Cl substituting for Mo at the coincidence interface of tetragonal MoSi2(110) with O-terminated α-quartz SiO2(0001) (one solute atom per 1.59 nm², matched at 9:7 surface cells, rotated by 19°, SiO2 strained by 4.4% and 4%) was studied in DFT (PBEsol) (remark: the same calculation in r2SCAN missed its lab check; an idealized interface, with no sites tried inside the SiO2; the partner has distorted; a lower, rearranged form isn't counted; the conductor would break within itself first; the fracture surfaces are metastable; the bare oxygen-rich face may have a lower form), where its Rice-Wang embrittlement energy per solute atom, signed negative for embrittlers and positive for cohesion enhancers, solute ending up on the MoSi₂ fracture surface equals -1.17 eV.
Within r2SCAN+rVV10//rev-vdW-DF2, *RuO(OH) + *H → *RuO + *H₂O on the mixed Al/Ru-terminated RuAl(110) surface (remark: this method puts whole depositions too far uphill; the slab's lower magnetic state isn't used) is found to have a ΔE_rxn (species adsorbed separately) of 1.33 eV.
Within HSE06 ΔSCF on r2SCAN geometries, the O atom (of those within 4 Å) whose 1s level changes most at an O vacancy holding one H (charge +1) in amorphous Ga-Zn oxide (Ga:Zn = 2:1) (remark: not checked against measurements; a learned potential made the glass; without the cell's charged background, about 0.2 eV higher per unit of positive charge; some sites include a lasting rearrangement of the glass) is found to have an average O 1s binding energy of the 4 sites bonded to 1 Ga and 2 Zn minus the average for O in the defect-free film of -0.23 eV.
Within G0W0@ωB97X-D3(BJ)//ωB97X-D3(BJ), gaseous AsMe2(NEt2) (name: (diethylamino)dimethylarsine) is found to have a negative of the energy of occupied level 1 relative to vacuum, counted from the highest, degenerate levels grouped of 8.1 eV, a negative of the energy of occupied level 2 relative to vacuum, counted from the highest, degenerate levels grouped of 8.8 eV, a negative of the energy of occupied level 3 relative to vacuum, counted from the highest, degenerate levels grouped of 11.1 eV, a negative of the energy of occupied level 4 relative to vacuum, counted from the highest, degenerate levels grouped of 11.4 eV, a negative of the energy of occupied level 5 relative to vacuum, counted from the highest, degenerate levels grouped of 12.2 eV and a negative of the energy of occupied level 6 relative to vacuum, counted from the highest, degenerate levels grouped of 12.6 eV.
The recoil ejection of MoCl from the surface of initially clean Mo(110) surface with Cl at a coverage of 3.6 × 10¹⁴ cm⁻² (kick along the outward normal to the group MoCl as a whole with ligands that it shared with its neighbours, which has 10 Mo-Mo and 2 Cl-Mo bonds to the surface and whose Mo lies 1.92 Å below the highest atom, 0.84 nm² cell at 0 K, one trajectory after a recoil of 9.604 eV) was studied in r2SCAN molecular dynamics, where its displacement of the most displaced slab atom as the departing MoCl clears the surface equals 0.24 Å.
the cleavage of the Si–Si bond in the Si cluster model Si(SiH₃)(OH)₂-SiH₃ by aqueous F⁻ (1 further explicit water, etchant at 1 mol/L, associative path) was studied in PBE0-D3(BJ)/SMD//B3LYP-D4 (remark: this method missed its lab check; with so few waters the barrier may be far off), where its activation free energy at 25 °C (largest rise from the reactants or any earlier minimum) equals 28.4 kJ/mol and its log10(k_Eyring/s⁻¹) per bond at 25 °C with 1 mol/L etchant equals 7.8.
Within rev-vdW-DF2, Co/Si-terminated CoSi₂(110) with adsorbed CH₂C(C)NCCHN (remark: this method missed its lab check) is found to have a formation energy referenced to gas-phase CH₄, NH₃ and H₂ of 7.53 eV.
the gas-phase oxidative addition of CH₃CH₂I to Ru(CH₂CHCHCH₂)(CO)₂ to form Ru(CH₂CHCHCH₂)(C₂H₅)I(CO)₂ was studied in ωB97M-V//ωB97X-D3(BJ) (remark: this method missed its lab check on activation energies; backside and radical paths weren't searched), where its activation enthalpy at 298 K relative to the separated reactants on the singlet surface equals 59.6 kJ/mol.
The (Oᵢ + Oᵢ) complex in β-gallium(III) oxide (charge 0, at a 3-fold site of O, C1 but nearly Cs symmetry, local vibrational mode: the 2nd highest of 2, mainly a stretch of O-O) was studied in HSE06 at r2SCAN's lattice (remark: its lab check passed, but had no case like this), where its vibrational wavenumber in the harmonic approximation using a cell with 80 sites and a single k point equals 1073 cm-1.
Within PW6B95-D3(BJ)//ωB97X-D3(BJ), the gas-phase reaction Hf(CH3O)(MeCp)2(CH3) + cyclo[CH2SiH2CH2SiH2] → Hf(CH2SiH2CH2SiH2OCH3)(MeCp)2(CH3) (second reactant: a molecular model of a carbosilane ring of two Si; surface modeled: a low-k organosilicate) (remark: not checked against measurements) is found to have a ΔH_rxn at 298 K of -42.8 kJ/mol.
The (Sc_Hf + Hᵢ) complex in ferroelectric orthorhombic hafnia (charge -1, spin 1/2, about C1 symmetry) was studied in DD-PBE0 on HSE06 geometries (remark: this charge is never the stable one; the electron may be partly the host's own), where its net unpaired spin on all hydrogen atoms combined equals 0.26 electrons, its net unpaired spin on all hafnium atoms combined equals 0.42 electrons, its net unpaired spin on all oxygen atoms combined equals 0.32 electrons and its net unpaired spin on all scandium atoms combined equals 0.00 electrons.
AlN:Ca,Ti (16.7 and 16.7 cat%, respectively), layered hexagonal structure with the layers fixed flat (clamped to the wurtzite phase's (0001) plane at +3% biaxial strain, one quasi-random Al32Ca8Ti8N48 cell) was studied in r2SCAN+rVV10, where its mean Bader charge on Al atoms equals 2.51 e, its mean Bader charge on Ca atoms equals 1.39 e, its mean Bader charge on Ti atoms equals 2.04 e and its mean Bader charge on N atoms equals -2.24 e.